## glassy InGaZnO4, O atom (bonded to 2 In, 1 Ga and 1 Zn; 3.74 Å from the defect) at an O vacancy (charge +2; the missing O was bonded to 1 In, 1 Ga and 1 Zn; nearest metals In at 2.1 Å, Ga at 2.3 Å, Zn at 2.4 Å, In at 3.0 Å and In at 3.4 Å)
r²SCAN results
remark: not checked against measurements; a learned potential made the glass; without the cell's charged background, about 0.2 eV higher per unit of positive charge; with the core hole its sign may differ
O 1s binding energy shift in the initial-state approximation, relative to the O mean in the pristine film: 0.64 eV
initial-state ΔBE(O 1s) vs. the same atom without the defect: 0.16 eV